Simulation summary

tetragonal ZrScAsP (space group P4/mmm)
functional: r²SCAN
400–700 nm absorption cross section per volume of a sphere in water in the small-particle limit: 13 μm²/μm³
700–1350 nm absorption cross section per volume of a sphere in water in the small-particle limit: 12 μm²/μm³

orthorhombic AlCuZr (space group Imm2)
functional: r²SCAN
unscreened plasma frequency: 3.62 eV
Fermi-surface rms average of v_F: 3.87 ×10⁵ m/s
figure of merit ρ_0λ: 15.1 ×10⁻¹⁶ Ω m²
minimum unscreened plasma frequency: 2.85 eV
largest principal value of ω_p: 4.18 eV
resistivity scaling figure of merit ρλ for the best axis: 11.2 ×10⁻¹⁶ Ω m²

monoclinic MnPbF₄ (space group C2/c)
functional: HSE
maximum absolute site-projected moment within Mn spheres: 4.25 μ_B

monoclinic C₄H₁₄CdCl₂N₂O₅S (space group P2₁)
functional: r2SCAN+rVV10
elastic stiffness C46: -0.6 GPa